Simulation summary

Within PBEsol, orthorhombic Hf<sub>3</sub>CN<sub>2</sub> (space group Immm) is found to have an average distance between C and its 6 nearest neighbours of 2.255 angstrom.